We ran HSE06-D3(BJ)//r²SCAN+rVV10 on the etch step (*Si)2(*SiBr)SiBr + HF(g) → (*Si)2(*SiBr)SiF + HBr(g) (HF replacing Br) on silicon (100) surface in the 2×1 reconstruction with one bromine atom at each end of every dimer (simulation cell of 1.18 nm²) (remark: its k-points omit Γ, so the gap may be too wide) and found that its calculated gap of the thin slab with its surface states (before the step) is 1.93 eV, its highest occupied level of the slab (before the step, relative to vacuum) is -6.26 eV, its lowest unoccupied level of the slab (before the step, relative to vacuum) is -4.33 eV, its calculated gap of the thin slab with its surface states (at the transition state) is 1.92 eV, its calculated gap of the thin slab with its surface states (after the step, with any gaseous product gone) is 1.93 eV and its highest occupied level of the slab (after the step, with any gaseous product gone, relative to vacuum) is -6.35 eV.

We ran r²SCAN+rVV10 on the etch step (*O)3Si(CH3) + HF(g) → (*O)2SiF(CH3) + *OH (HF breaking the Si-O back bond) on non-crystalline SiO2 carrying 4.1 Si-CH3 moieties per nm² (Si site with initial Si-O bond lengths of 1.61, 1.64 and 1.66 Å and Si-C of 1.84 Å, cleavage of the 1.66 Å bond, 1.45 nm² surface cell) (remark: may include the release of crowding strain; one patch of a glass that a learned potential made; one site of one small amorphous model) and found that its calculated gap of the thin slab with its surface states (with the products adsorbed) is 6.09 eV.

When the etch step (*N)3Si(NH2) + HCl(g) → (*N)3SiCl + NH3(g) (HCl replacing NH2) on a-Si3N4 with 4.3 NH2/nm² and 4.3 NH/nm² (Si site with initial Si-N bond lengths of 1.72, 1.75, 1.77 and 1.77 Å, cleavage of the 1.72 Å bond, 1.16 nm² surface cell) is calculated with HSE06-D3(BJ)//r²SCAN+rVV10 (remark: its edge-sharing tetrahedra may be unusually reactive; one patch of a glass that a learned potential made; one site of one small amorphous model; the surface is metastable, as it has a lower form), the calculated gap of the thin slab with its surface states (after the step, with any gaseous product gone) is 4.55 eV, the highest occupied level of the slab (after the step, with any gaseous product gone, relative to vacuum) is -5.47 eV and the lowest unoccupied level of the slab (after the step, with any gaseous product gone, relative to vacuum) is -0.92 eV.

When the etch step (*Ge)2(*GeH)SiH + HF(g) → (*Ge)(*GeH)SiHF + *GeH (HF breaking the Si-Ge back bond) on Si0.5Ge0.5(100)-(2×1), with one H on each dimer atom (at the Si that starts bonded to H at 1.49, Ge at 2.38, Ge at 2.39 and Ge at 2.45 Å, whose 2.39 Å bond breaks, 1.22 nm² cell) is calculated with HSE06-D3(BJ)//r²SCAN+rVV10 (remark: its k-points omit Γ, so the gap may be too wide; one random arrangement of the alloy), the calculated gap of the thin slab with its surface states (before the step) is 2.07 eV, the highest occupied level of the slab (before the step, relative to vacuum) is -5.27 eV, the lowest unoccupied level of the slab (before the step, relative to vacuum) is -3.20 eV, the calculated gap of the thin slab with its surface states (at the transition state) is 1.98 eV and the calculated gap of the thin slab with its surface states (with the products adsorbed) is 2.15 eV.